DFT results

GGA-PBE predicts that a neutral sodium vacancy in NaHF2 (I4/mcm) (32-site supercell, all Δμ = 0 relative to the elemental phases) has a formation enthalpy of 6.26 eV.
PET-OMAD-S (machine-learned potential) predicts that a neutral carbon vacancy (next to 3 Al and 3 Zn) in ZnAl3C3 (R3m) (28-site supercell, all Δμ = 0 relative to the elemental phases) has a formation enthalpy of -1.29 eV.
rSCAN gives a neutral indium vacancy (site 2 of 2) in In2GaP3 (P3m1) (24-site supercell, all Δμ = 0 relative to the elemental phases) (remark: doubtful: it includes the strain energy of another functional's geometry) a formation enthalpy of 4.36 eV.
rSCAN gives a neutral Si-on-Sn antisite (site 2 of 4) in SnSi2 (P3m1) (36-atom cell, Sn-rich) (remark: doubtful: it includes the strain energy of another functional's geometry) a formation enthalpy of -0.51 eV.
GGA-PBE gives a neutral lanthanum vacancy in CsLaS2 (R-3m) (+2% biaxial strain in the (0001) plane of the ordered structure, 28-atom supercell, referenced to the pure elements) (remark: doubtful: it includes the strain energy of another functional's geometry) a formation enthalpy of 9.83 eV.
PBE+D3 gives a neutral silicon vacancy (site 2 of 2) in GeSi5N8 (I-4) (28-site supercell, all Δμ = 0 relative to the elemental phases) (remark: doubtful: it includes the strain energy of another functional's geometry) a formation enthalpy of 9.88 eV.
SCAN gives a neutral K interstitial in K2NaCl3 (P-3m1) (under -1.2% of biaxial strain in the (0001) plane ({111} on the underlying cubic axes), 24-atom cell, from the pure elements) (remark: doubtful: it includes the strain energy of another functional's geometry) a formation enthalpy of 2.02 eV.
GGA-PBEsol gives a neutral oxygen vacancy (site 1 of 4) in HfTi2GeO8 (Cmm2) (24-site supercell, all Δμ = 0 relative to the elemental phases) a formation enthalpy of 3.97 eV.